First-principles data

When a Ta atom (bonded to 5 Cl, and to As of the surface) of intact adsorbed TaCl5 on clean (110)-oriented GaAs surface (coverage 0.74 × 10¹⁴ cm⁻²) is calculated with r2SCAN+rVV10, the shortest Ta–Cl bond length is 2.29 Å, the longest Ta-Cl bond distance is 2.42 Å, the r(Ta_ads–As_surf) is 2.79 Å and the z − z(top heavy atom of the adsorbate-free surface) is 2.3 Å.